Computed values

CaLi2Sn2Te4 in No. 166
functional: r2SCAN meta-GGA
ε∞ (r2SCAN): 10.30

AuPt4U(111) slab in No. 216
functional: RPBE
ΔE_C (RPBE): 2.50 eV
CH3 adsorption energy (RPBE): 0.42 eV
RPBE ΔΔE_ads (C − CH3): 2.08 eV

Br5Ca4P in No. 12
functional: r²SCAN+rVV10
formation energy: -2.12 eV atom⁻¹

AgBe4Cu3 in No. 123, neutral Cu vacancy, Cu-rich
functional: r2SCAN meta-GGA
E_form: 1.14 eV

magnesium oxide (MgO) in No. 166, (01-12) surface
functional: r2SCAN meta-GGA
surface formation energy: 1.64 J/m^2
measured: MgO (Fm-3m): mean surface energy 1 J/m² (298 K, in vacuum)

As28Sr24Te27 in No. 6, neutral Sr vacancy, Sr-rich
functional: r²SCAN+rVV10
E_form: 5.43 eV

akimotoite (magnesium metasilicate), (10-11) surface
functional: r2SCAN meta-GGA
surface formation energy: 1.28 J/m^2

Ca2MgTe3 in No. 193
functional: r²SCAN+rVV10
ρ: 4.47 g cm⁻³
energy relative to competing phases: 60 meV per atom
energy of cohesion: 3.86 eV atom⁻¹

BiInNi3 in No. 62
functional: HSE06 hybrid DFT
ρ: 10.65 g cm⁻³
energy relative to competing phases: 52 meV per atom

Li4Mg3Zn9In4S20 in P1
functional: r²SCAN+rVV10
net magnetization: 0.00 μB per atom

Cu2HgI2Te in No. 36
functional: HSE06 hybrid DFT
calculated electronic band gap: 2.01 eV

Al2MnNiO6 in No. 146
functional: r²SCAN+U
calculated minimum direct band gap: 2.74 eV

BeBi12CaTe21 in No. 146
functional: vdW-DF-cx
volume per atom: 33.3 A^3/atom

Sb4Te2Y in No. 166
functional: r²SCAN+D4
B0: 38 GPa

C4Ti3W in No. 166
functional: r2SCAN meta-GGA
ρ: 7.70 g cm⁻³
energy relative to competing phases: 4 meV per atom
energy of cohesion: 7.36 eV atom⁻¹
density of states at the Fermi level: 0.10 per eV per atom

N6ScW3(0001) slab in No. 193
functional: r2SCAN meta-GGA
vacuum work function: 2.99 eV